Simulation summary

crystal & space group & method & magnetic moment [Bohr magnetons per atom] \\
\hline
AgCuPuO$_5$ & C2/c, No. 15 & r2SCAN+U & 0.00 \\
RbFe$_2$AuCl$_8$ & P$\bar{1}$, No. 2 & r2SCAN+U+rVV10 & 0.00 \\
Cu$_{14}$Sc$_{14}$O$_{37}$ & P1, No. 1 & DFT-r2SCAN & 0.00 \\
VNiPt$_4$ & C2/m, No. 12 & DFT-r2SCAN & 0.30 \\
Ni$_7$Ir$_3$ & C2/m, No. 12 & DFT-r2SCAN & 0.81 \\
Sr$_3$La$_3$Ge$_4$ & Amm2, No. 38 & DFT-r2SCAN & 0.00 \\
Zr$_7$Co$_2$Pd$_2$ & Imm2, No. 44 & DFT-r2SCAN & 0.00 \\
Ba$_2$FeScO$_6$ & Fm$\bar{3}$m, No. 225 & r2SCAN+U & 0.00 \\
YU$_2$N$_2$S$_3$ & I4/mmm, No. 139 & DFT-r2SCAN & 0.36 \\
Cs3MnH5 & I4/mcm & DFT-r2SCAN & 0.00 \\
Rh5Pt7 & P-1 & DFT-r2SCAN & 0.51 \\
Fe$_2$Ni$_3$Ir & P2$_1$/m, No. 11 & DFT-r2SCAN & 1.52 \\